DFT results

crystal & space group & system & method & remark & result \\
\hline
wurtzite SiC & - & p-type transport & HSE06+SOC & - & thermoelectric power (TEP) at 300 K with doping of 1e+18 per cubic centimetre 575 uV/K; thermoelectric power (TEP) at 300 K with doping of 1e+19 per cubic centimetre 378 uV/K; thermoelectric power (TEP) at 300 K with doping of 1e+20 per cubic centimetre 189 uV/K; thermoelectric power (TEP) at 300 K with doping of 1e+21 per cubic centimetre 62 uV/K \\
theta-TaN & - & p-type transport & HSE06+SOC & - & thermoelectric power (TEP) at 300 K with doping of 1e+18 per cubic centimetre 5 uV/K; thermoelectric power (TEP) at 300 K with doping of 1e+19 per cubic centimetre 25 uV/K; thermoelectric power (TEP) at 300 K with doping of 1e+20 per cubic centimetre 37 uV/K \\
CaSeO₃ & P2₁/c & p-type transport & HSE06+SOC & - & thermoelectric power (TEP) at 300 K with doping of 1e+18 per cubic centimetre 750 uV/K; thermoelectric power (TEP) at 300 K with doping of 1e+19 per cubic centimetre 552 uV/K; thermoelectric power (TEP) at 300 K with doping of 1e+20 per cubic centimetre 354 uV/K; thermoelectric power (TEP) at 300 K with doping of 1e+21 per cubic centimetre 164 uV/K \\
SrCaLaSbO₆ & Pc & conduction electrons & HSE06+SOC & - & thermoelectric power (TEP) at 300 K with doping of 1e+18 per cubic centimetre -405 uV/K; thermoelectric power (TEP) at 300 K with doping of 1e+19 per cubic centimetre -215 uV/K; thermoelectric power (TEP) at 300 K with doping of 1e+20 per cubic centimetre -72 uV/K; thermoelectric power (TEP) at 300 K with doping of 1e+21 per cubic centimetre -25 uV/K \\
ZnBeSe₂ (zinc beryllium selenide) & Pmn2₁ & conduction electrons & HSE06+SOC & - & thermoelectric power (TEP) at 300 K with doping of 1e+18 per cubic centimetre -292 uV/K; thermoelectric power (TEP) at 300 K with doping of 1e+19 per cubic centimetre -128 uV/K; thermoelectric power (TEP) at 300 K with doping of 1e+20 per cubic centimetre -118 uV/K; thermoelectric power (TEP) at 300 K with doping of 1e+21 per cubic centimetre -62 uV/K \\
rock-salt YP & - & p-type transport & r2SCAN+SOC & The undoped crystal's own electrons and holes change the coefficient by 10 μV/K or more up to 10²⁰ per cm³ at 300 K, up to 10²⁰ at 600 K and up to 10²¹ at 900 K, and the second set's often at heavier doping and lower temperature too. Those values, of which some even have their sign reversed, hang on the overlap, and on giving electrons and holes the same relaxation time. r2SCAN can close a real gap. HSE06 gives these bands no gap & thermoelectric power (TEP) at 300 K with doping of 1e+18 per cubic centimetre -6 uV/K; thermoelectric power (TEP) at 300 K with doping of 1e+19 per cubic centimetre -6 uV/K; thermoelectric power (TEP) at 300 K with doping of 1e+20 per cubic centimetre -4 uV/K; thermoelectric power (TEP) at 300 K with doping of 1e+21 per cubic centimetre 19 uV/K \\
SrZn2Sb2 & P-3m1 & electrons & HSE06+SOC & - & thermoelectric power (TEP) at 300 K with doping of 1e+18 per cubic centimetre -317 uV/K; thermoelectric power (TEP) at 300 K with doping of 1e+19 per cubic centimetre -172 uV/K; thermoelectric power (TEP) at 300 K with doping of 1e+20 per cubic centimetre -35 uV/K \\
Y2SiO5 & P21/c & holes & HSE06+SOC & - & thermoelectric power (TEP) at 300 K with doping of 1e+18 per cubic centimetre 704 uV/K; thermoelectric power (TEP) at 300 K with doping of 1e+19 per cubic centimetre 506 uV/K; thermoelectric power (TEP) at 300 K with doping of 1e+20 per cubic centimetre 307 uV/K; thermoelectric power (TEP) at 300 K with doping of 1e+21 per cubic centimetre 111 uV/K \\
AgCd2GaTe4 & I-42m & electrons & r2SCAN+SOC & - & thermoelectric power (TEP) at 300 K with doping of 1e+18 per cubic centimetre -189 uV/K; thermoelectric power (TEP) at 300 K with doping of 1e+19 per cubic centimetre -62 uV/K \\
LaAlTe₂ (lanthanum aluminum telluride) & Pm & conduction electrons & HSE06+SOC & - & thermoelectric power (TEP) at 300 K with doping of 1e+18 per cubic centimetre -438 uV/K; thermoelectric power (TEP) at 300 K with doping of 1e+19 per cubic centimetre -244 uV/K; thermoelectric power (TEP) at 300 K with doping of 1e+20 per cubic centimetre -88 uV/K; thermoelectric power (TEP) at 300 K with doping of 1e+21 per cubic centimetre -42 uV/K \\
ScInSe₂ (scandium indium selenide) & R-3m & p-type transport & r2SCAN+SOC & The undoped crystal's own electrons and holes change the coefficient by 10 μV/K or more up to 10¹⁹ per cm³ at 600 K and up to 10¹⁹ at 900 K, and the second set's often at heavier doping and lower temperature too. Those values hang on the gap, and on giving electrons and holes the same relaxation time. r2SCAN usually makes a gap too narrow. HSE06 gives these bands a gap of 0.44 eV & thermoelectric power (TEP) at 300 K with doping of 1e+18 per cubic centimetre 306 uV/K; thermoelectric power (TEP) at 300 K with doping of 1e+19 per cubic centimetre 138 uV/K; thermoelectric power (TEP) at 300 K with doping of 1e+20 per cubic centimetre 37 uV/K \\
AgHg₂BS₄ & Pmn2₁ & p-type transport & HSE06+SOC & - & thermoelectric power (TEP) at 300 K with doping of 1e+18 per cubic centimetre 569 uV/K; thermoelectric power (TEP) at 300 K with doping of 1e+19 per cubic centimetre 372 uV/K; thermoelectric power (TEP) at 300 K with doping of 1e+20 per cubic centimetre 187 uV/K; thermoelectric power (TEP) at 300 K with doping of 1e+21 per cubic centimetre 63 uV/K \\